Within rev-vdW-DF2, Si2H6* dissociation to SiH3SiH2* + H* on the (111) face of Si-terminated NiSi2 carrying 7.8 CO per nm² (periodic surface cell of 1.15 square nanometres) (remark: this method missed its lab check on clean surfaces' barriers; the layer has a lower arrangement that the search missed; the surface itself rearranges; counts from the reactant's rearranged layer; the top may be too high, as its layer is in a higher form than the reactant's; the layer is metastable; any barrier to entering the layer is left out; only an estimate, as no saddle converged) is found to have a TS energy vs. gas-phase reactant of 0.11 eV. Within HSE06 on r2SCAN geometries, β-Ga2O3 (space group C2/m) doped with 3.2×10²¹ cm⁻³ I (5.56% substitution on the O sublattice) (neutral dopants repeated periodically, site with 3 Ga neighbors of which 1 tetrahedral, r2SCAN lattice constants of the undoped host, SOC neglected) (remark: this method missed its lab check) is found to have a rigid-band optical effective mass of the undoped host along the a axis at the same electron density of 0.591 m0, a m_opt,b of the pristine host under rigid-band electron doping to the same carrier concentration of 0.556 m0 and a m*_opt ⊥ ab (rigid-band model of the undoped host at the same electron density) of 0.546 m0. The reaction NH3(g) → NH2* + H* (dissociative adsorption; NH2 goes to the Ga atom and H to the N atom) at two bonded surface atoms (bare Ga and bare N) on clean GaN(10-10) surface under −1.5% in-plane strain (1.28 nm² simulation cell) was studied in transition-state theory on RPBE//r2SCAN+rVV10 (remark: r2SCAN+rVV10 missed its lab check on barriers), where its log10 of the rate constant in s⁻¹ from the adsorbed state at 700 °C equals 9.4, its log10 of the rate constant in s⁻¹ from the adsorbed state at 900 °C equals 10.1 and its log10 of the rate constant in s⁻¹ from the adsorbed state at 1100 °C equals 10.6. the reaction H2O2* + Cl* → OOH* + HCl* on Mo(110) precovered with 8.9 Cl per nm² (1.12 nm² cell) was studied in harmonic transition-state theory on optB88-vdW//rev-vdW-DF2 (remark: the same calculation in rev-vdW-DF2 missed its lab check on clean surfaces' barriers; an adsorbed state may be short-lived; only a state on top of the layer, and a chemisorbed one may have been missed; the saddle has no imaginary mode on a rigid slab; the layer rearranges into a higher form than its reference, and a lower one may exist; may be too fast, as any rise to the separated fragments isn't counted; a reactant or product has no intact minimum), where its log10 of the site-normalized forward rate constant in s⁻¹ at unit coverages, 200 °C equals 5.2, its log10 of the site-normalized forward rate constant in s⁻¹ at unit coverages, 300 °C equals 6.1 and its log10 of the site-normalized forward rate constant in s⁻¹ at unit coverages, 400 °C equals 6.8. Within r2SCAN-D4//ωB97X-D3(BJ), the gas-phase protolysis Rh(EtCp)(CO)2 + CH3CH2OH → Rh(CH3CH2O)(CO)2 + EtCpH (EtCpH: 1-ethylcyclopentadiene) (remark: the same calculation in ωB97M-V missed its lab check on activation energies; the saddle lies below the separated products) is found to have an enthalpy of activation at 298 K (singlet pathway, from separated reactants) of 71.0 kJ/mol. Within HSE06, Ti on Y's site in cubic Y2O3 [Ia-3] (in its lowest form at each charge) (remark: the supercell may bias an open shell's anisotropy; not checked against measurements) is found to have a ΔE^f (q = 0, hydrostatic, ΔV/V0 = -1.5%) of -150 meV, a ΔE^f (q = 0, hydrostatic, ΔV/V0 = +1.5%) of 143 meV, a change in defect formation energy at -2% biaxial strain in the (001) plane, most favorable orientation, charge state 0 of -212 meV, a change in defect formation energy at +2% biaxial strain in the (001) plane, most favorable orientation, charge state 0 of 180 meV, a formation energy at -1% strain under [110] uniaxial stress relative to the unstrained crystal, charge state 0, energetically most favourable orientation of -47 meV and a formation energy at +1% strain under [110] uniaxial stress relative to the unstrained crystal, charge state 0, energetically most favourable orientation of 33 meV. Within rev-vdW-DF2, the band of the O-C stretch of CH3 bonded to O (the lower in wavenumber of 2 such; one mode per cell) at the reacting site after the step O-Hf(OMe)3* + H2O → O-Hf(OH)(OMe)2* + MeOH (earlier: Hf(OMe)4 monomer binds at O-H and loses OMe as MeOH) on α-cristobalite SiO2(101) with 4.9 single silanols per nm² (1.6 nm² cell) (remark: the product may have lower forms) is found to have a mean length of the bonds involved in the stretch of 1.423 Å. Within harmonic transition-state theory on r2SCAN+rVV10//rev-vdW-DF2, the reaction Al(CH3)2Cl* → Al(CH3)Cl* + CH3* on Al-terminated RuAl(100) precovered with 2.5 Me-amd per nm² (1.61 nm² cell, Me-amd: N,N'-dimethylacetamidinate) (remark: the same calculation in rev-vdW-DF2 missed its lab check on clean surfaces' barriers; the layer rearranges into a higher form than its reference, and a lower one may exist; may be too fast, as any rise to the separated fragments isn't counted) is found to have a log10 of the forward rate constant in s⁻¹ at 200 °C of 2.0, a log10 of the forward rate constant in s⁻¹ at 300 °C of 3.9 and a log10 of the forward rate constant in s⁻¹ at 400 °C of 5.3. Within r²SCAN, a selenium–tin defect pair (Se_Si–Sn_Si) in Si (total magnetic moment 1 μB for q = +1 and 0 μB for q = 0) (remark: from an extrapolated curve; such barriers missed their lab check, and real ones can be far lower) is found to have a classical e⁻ capture barrier (CCD curve crossing, q_initial = +1) of 0.62 eV. Tungsten in an interstitial position in Al7 B1 N8 [Cm] (ordered alloy) was studied in r2SCAN with HSE06 band edges (remark: a lower state may be missing), where its ZPL position for electron capture by a center of charge +1 equals 2.69 eV, its Franck-Condon shift dFC for capture of an electron by a center of charge +1 equals 0.75 eV, its mean phonon energy ħω for electron capture at q = +1 equals 100 meV, its S (Huang–Rhys, lower bound) for e⁻ capture at q = +1 equals 7.5, its classical nonradiative multiphonon (NMP) barrier for electron capture in charge state +1 equals 1.26 eV and its emission FWHM at 300 K for electron capture in charge state +1 equals 0.66 eV. Within r²SCAN, a gallium–vacancy defect pair (Ga_In–V_In) in c-In2O3 (first In site 6-coordinate by O, mean 2.19 Å, second In site 6-coordinate by O, mean 2.19 Å, spin-only moments 1 μB (charge -2) and 0 μB (charge -3), charge -3 in a higher-lying local minimum) (remark: one charge is never the lowest (negative U); the host also self-traps holes; such energies were too low in their lab check) is found to have a vertical emission energy for radiative hole capture at charge state -3 of 0.91 eV. Within r2SCAN with HSE06 band edges + a polaron self-interaction correction, a strontium atom occupying a magnesium lattice site in MgAl2O4 spinel (remark: the host's gap may be too narrow) is found to have an ε(+/0) − Ev of 1.27 eV and an Ec − ε(+/0) of 5.91 eV. Within transition-state theory on HSE06-D3(BJ)//r2SCAN+rVV10 with a CCSD(T) cluster correction, the etch step (*Si)3CH + H(g) → (*Si)2CH2 + *Si• (H• breaking the C-Si back bond, from the C side) on H-terminated 4H-SiC(000-1) (one H per surface C atom) (lateral cell size: 0.98 nm²) (remark: this method missed its lab check on barriers; a lower path may exist; on the hexagonally stacked one of this polytype's two terraces; semilocal DFT tends to lower or remove radicals' barriers) is found to have a log10 of the rate of passage through the TS in s⁻¹ per free site from the gas-phase reactant at 1 Torr and 25 °C of -18.5, a log10 of the rate of passage through the TS in s⁻¹ per free site from the gas-phase reactant at 1 Torr and 250 °C of -8.3 and a log10 of the rate of passage through the TS in s⁻¹ per free site from the gas-phase reactant at 1 Torr and 600 °C of -2.9. Within harmonic transition-state theory on RPBE//rev-vdW-DF2, the reaction Zn(C2H5)2* → Zn(C2H5)* + C2H5* on Ir(111) precovered with 2.5 Me-amd per nm² (1.61 nm² cell, Me-amd: N,N'-dimethylacetamidinate) (remark: the saddle is mainly another motion than the bond's breaking; may be too fast, as any rise to the separated fragments isn't counted) is found to have a log10 γ (reaction probability per gas-phase collision with the surface, no blocking by the layer, 300 °C) of -14.3. Within r2SCAN+rVV10//rev-vdW-DF2, the reaction AlI* → Al* + I* on Al/Cu-terminated η2-CuAl(001) (axes b < c < a) (remark: this method puts whole depositions too far uphill) is found to have a reaction energy with each species adsorbed separately of -0.07 eV. Within HSE06, a lithium–nitrogen defect pair (Li_Ga–N_O) in beta-Ga2O3 (charge +1, spin 1, on the Ga site with 4 O at a mean 1.84 Å and the O site with 3 Ga at a mean 1.91 Å, about C1 symmetry, nucleus: N with 1 O at 1.27 Å, 1 Ga at 2.20 Å and 1 Li at 2.36 Å, part of the defect and with the most spin) is found to have a net p-electron spin within the atom's projector augmented-wave sphere of 0.963 electrons. The 12 In atoms in amorphous indium-gallium oxide (1:5 In:Ga) (pristine, quenched model 5) was studied in r²SCAN (remark: such values missed their lab check, which had only other elements; a learned potential made the glass), where its average magnitude of the ¹¹⁵In quadrupole coupling constant C_Q over all In atoms equals 244 MHz, its site-averaged magnitude of the ¹¹⁵In NMR quadrupolar coupling C_Q (5 sites with 5 O in the first coordination shell) equals 223 MHz and its site-averaged magnitude of the ¹¹⁵In NMR quadrupolar coupling C_Q (7 sites with 6 O in the first coordination shell) equals 258 MHz. Within TASK, Ga vacancy near the pseudomorphic Al0.5Ga0.5N/GaN(0001) interface (6.2 Å inside GaN from its Ga-polar (0001) interface with Al0.5Ga0.5N (interface 1), bonded to 4 N) (remark: one site in one model; the defect moves or rebonds away from this site; the same calculation in HSE06 missed its lab check) is found to have an Et − Ev (+3/0), GaN of 0.07 eV. An O atom (bonded to 3 In and 1 Zn; 3.02 Å from the defect) at an O vacancy with one H 3.3 Å away (charge -1; as H on metal; the missing O was bonded to 2 Ga and 1 Zn; the metals nearest to the vacant site are Ga at 1.6 Å, In at 2.0 Å, Ga at 2.2 Å, Zn at 3.3 Å and In at 3.7 Å) in amorphous In-Ga-Zn-O (In:Ga:Zn = 10:1:1) was studied in r²SCAN (remark: not checked against measurements; a learned potential made the glass; it may ionize in a larger cell; metals trap two of the electrons, and in HSE06 such forms are almost never as stable as charge +1; includes a lasting rearrangement of the glass; without the cell's charged background, about 0.2 eV higher per unit of positive charge; with the core hole its sign may differ), where its O 1s binding energy shift without final-state effects, relative to the O average in the defect-free film equals 0.34 eV and its defect-induced initial-state shift in the O 1s binding energy of the same atom equals -0.05 eV. a ferroelectric Pca2_1 HfO2(001) film sandwiched between Ir(111) electrodes under short-circuit conditions (8-cation-layer monodomain film, abrupt interfaces, face-centered cubic iridium strained to match, cubic fluorite as the polarization reference) was studied in LDA on r2SCAN+rVV10 geometries (remark: the same calculation in r2SCAN+rVV10 missed its lab check; the electrode is strained by up to 6.4%; includes any change in the interface's bonding), where its electron barrier with polarization pointing away from the electrode minus that with it pointing toward the electrode equals -0.29 eV. Within LAK on r2SCAN geometries, an O atom (neighbours Ga at 1.82 Å (which has 4 O), Zn at 1.94 Å (4 O), In at 2.16 Å (3 O); 3.03 Å from the defect) at an O vacancy (charge +1; the missing O was bonded to 2 In and 1 Zn; nearest metals In at 2.1 Å, Zn at 2.4 Å, Zn at 2.8 Å, Zn at 3.7 Å and Ga at 4.0 Å) in low-density amorphous InGaZnO4 (4.75 g/cm³) (remark: not checked against measurements; a learned potential made the glass; this form is never the stable one in HSE06) is found to have a Fermi contact coupling A_iso of ¹⁷O of -89.0 MHz, a principal ¹⁷O hyperfine coupling constant of smallest magnitude of -77.0 MHz, an intermediate-magnitude principal value of the ¹⁷O hyperfine tensor of -77.0 MHz and a principal ¹⁷O HFCC (largest in magnitude) of -113 MHz. Ag/Ag(2 ML)/Pt(111) (single adatom, pseudomorphic film) was studied in RPBE (remark: the same calculation in r2SCAN+rVV10 missed its lab check on metal adatoms; the added element's arrangement is assumed), where its adsorption energy relative to the free atom (negative = bound) equals -1.586 eV. an extra Br atom in amorphous Ta2N (mean over cells, most stable site half filled in equilibrium with ideal Br2 gas) was studied in PBEsol on rescaled r2SCAN geometries (remark: not checked against measurements; a cell of the glass isn't fully settled; a most stable site has a host atom moved to another place, and a lower one may have been missed; a site's energy may be too low, if the glass itself settled; a learned potential made the glass), where its log10 of the gas pressure in bar at 25 °C equals 10.3, its log10 of the gas pressure in bar at 100 °C equals 10.2 and its log10 of the gas pressure in bar at 400 °C equals 9.7. W_5 cluster on the clean NiAl(110) surface (prior to any reaction with the substrate) was studied in RPBE (remark: the same calculation in r2SCAN+rVV10 missed its lab check; rests on an intact structure that is metastable against reacting with the surface), where its E_upright/heaped − E_flat equals -0.56 eV. a single Zr adatom on a bare TiO2 anatase (101) slab was studied in r2SCAN+rVV10 (remark: the program warned about an electronic state), where its d_min(adatom–O) at the saddle point of the lowest-energy hopping path equals 1.94 Å, its height h at the TS of the most favorable hop, above the top atom of the clean surface equals 0.70 Å, its Bader charge at the saddle point for the most favorable hop equals 1.88 e and its magnitude of the Hirshfeld atomic spin population N↑ − N↓ of the adatom at the easiest hop's saddle point equals 0.12 μ_B. Within HSE06, an O vacancy near the interface of Hf0.5Zr0.5O2/SiO2 on Si(001) (4.6 Å into the amorphous Hf0.5Zr0.5O2 from interface 2, the first interface of SiO2 with Hf0.5Zr0.5O2, at a site bonded to 2 Hf + 1 Zr) (remark: one site in one model; this method missed its lab check) is found to have an isotropic 91Zr hyperfine parameter at the most spin-polarized atom in charge state +1 of -133.5 MHz. An O atom (bonded to 1 In and 2 Ga; 3.91 Å from the defect) at interstitial H (charge -1; as a hydroxyl; nearest metals Ga at 2.5 Å, Ga at 2.6 Å, In at 2.6 Å, Ga at 2.8 Å and In at 2.8 Å) in amorphous In-Ga oxide (In:Ga = 1:2) was studied in r²SCAN (remark: such values missed their lab check; a learned potential made the glass; metals trap two of the electrons, and in HSE06 such forms are almost never as stable as charge +1; includes a lasting rearrangement of the glass), where its ¹⁷O C_Q equals 4.65 MHz and its EFG tensor asymmetry equals 0.39. Within collision-limit rate theory on PW6B95-D3(BJ)//ωB97X-D3(BJ), the gas-phase formation of AlH2Cl and BH2Cl from AlHCl2 and BH3 via ligand exchange (remark: not checked against measurements; no saddle was found, and the real rate may be far lower; the pair may be trapped as a complex) is found to have a log10 k∞ at 100 °C (upper limit, k∞ in cm³ molecule⁻¹ s⁻¹) of -16.5, a log10 k∞ at 200 °C (upper limit, k∞ in cm³ molecule⁻¹ s⁻¹) of -14.9, a log10 k∞ at 300 °C (upper limit, k∞ in cm³ molecule⁻¹ s⁻¹) of -13.8 and a log10 k∞ at 400 °C (upper limit, k∞ in cm³ molecule⁻¹ s⁻¹) of -13.0. An O atom (bonded to 3 In and 1 Ga; 2.48 Å from the defect) at interstitial H (charge -1; as H on metal; nearest metals Ga at 1.5 Å, In at 2.0 Å, In at 2.8 Å, Ga at 3.1 Å and In at 3.5 Å) in amorphous In-Ga oxide (In:Ga = 1:1) was studied in r²SCAN (remark: not checked against measurements; a learned potential made the glass; usually not the lowest form at this charge; without the cell's charged background, about 0.2 eV higher per unit of positive charge; with the core hole its sign may differ), where its O 1s binding energy shift without final-state effects, relative to the O average in the defect-free film equals 0.17 eV and its defect-induced initial-state shift in the O 1s binding energy of the same atom equals -0.24 eV. Within binary-encounter-Bethe (BEB) theory on G0W0 levels//ωB97X-D3(BJ), gaseous Ta(NEt)Br3 (name: tribromo(ethylimido)tantalum) (remark: not checked against measurements) is found to have an electron collisional ionisation rate coefficient in a Maxwellian plasma with kT_e = 2 eV of 7.1e-16 m³/s, an electron collisional ionisation rate coefficient in a Maxwellian plasma with kT_e = 3 eV of 6e-15 m³/s, an electron collisional ionisation rate coefficient in a Maxwellian plasma with kT_e = 5 eV of 3.9e-14 m³/s and an electron collisional ionisation rate coefficient in a Maxwellian plasma with kT_e = 10 eV of 1.9e-13 m³/s. Within GGA-PBEsol, Al diffusion along the coincidence interface of Ru(0001) with Si-terminated 3C-SiC(111) (matched at 4:3 surface cells, rotated by 30°, SiC strained by 1.4% and 1.4%) (remark: the same calculation in r2SCAN missed its lab check; an idealized interface; metastable, as the host can rebuild around the defect) is found to have an energy of interstitial or interstitialcy Al above the most favourable Al configuration there of 3.17 eV. Ta on Bi's site in rhombohedral Bi2Te3 [R-3m] (in the growth that favours it most, with chemical potentials relative to the elements of -0.38 eV for Ta and 0 eV for Bi) was studied in r2SCAN+rVV10 with HSE06 band edges (remark: not checked against measurements), where its defect formation energy of the +2 charge state for EF at the valence band edge equals 0.05 eV, its defect formation energy of the +1 charge state for EF at the valence band edge equals 0.64 eV, its defect formation energy of the 0 charge state for EF at the valence band edge equals 1.40 eV, its defect formation energy of the -1 charge state for EF at the valence band edge equals 2.40 eV and its energy of defect formation with the Fermi level at the gap centre equals 0.89 eV.